Computed values

Experimentally, Ag2ZnSnS4 (I-4) has a density of 4.822 g/cm³ (pirquitasite, calculated from X-ray cell, X-ray diffraction) and a = 5.776 Å (tetragonal). r2SCAN meta-GGA predicts that the silver zinc tin sulfide Ag₂ZnSnS₄ (space group No. 82) has a density of 4.770 g/cm³, a mean distance to the nearest neighbour of 2.402 Å, a lattice constant a of 5.818 Å, a lattice constant c of 10.86 Å and a mean distance from the Sn site to its 4 nearest neighbours of 2.420 Å.